1. AgPt2PdO6 (Cmmm), +2.4% biaxial strain in the (001) plane: r2SCAN meta-GGA lattice constant a 7.402 Å, lattice constant b 10.59 Å, lattice constant c 3.065 Å, density 9.680 g/cm³, mean distance to the nearest neighbour 2.061 Å, shortest distance from Ag to its first shell of neighbours 2.351 Å
2. K2AgF3 (P-3m1): DFT-LDA (remark: doubtful) hole mass (harmonic mean over directions) 4.995 m_e
3. W5Se8 (C2/m): PET-MAD-S 1.6 (machine-learned potential) lowest optical phonon at the zone centre (negative if imaginary) 34.55 cm⁻¹
4. Fe2Cu2Sr3O5S2 (I4/mmm), +2% biaxial strain in the (001) plane, other dimensions held: PBEsol+DMFT largest lasting moment of a d shell in the paramagnet 4.665 μB, largest instantaneous moment of a d shell 4.696 μB
5. Tl4Ga3InSe8 (P3m1), +0.5% biaxial strain in the (0001) plane: MACE-MPA-0+D3(BJ) (machine-learned potential) volume 28.4 Å³/atom
6. Nb2BaO6 (Pmma), -0.8% biaxial strain in the (010) plane: EV93 (remark: doubtful: the result may have an error that comes from the set-up or the analysis) mean electron effective mass 0.67 m_e
7. MnNF (Pmn21), at 4 GPa: DFT (PBEsol) (remark: doubtful: it relaxed to a cell whose proportions differ from the given one's by over 8%) density of states within about 0.2 eV of the Fermi level 0.524 states/eV per atom, largest spin moment on one atom 1.635 μB
8. YCdAsO (P4/nmm): LDA+SOC hole mass (harmonic mean over directions) 0.234 m_e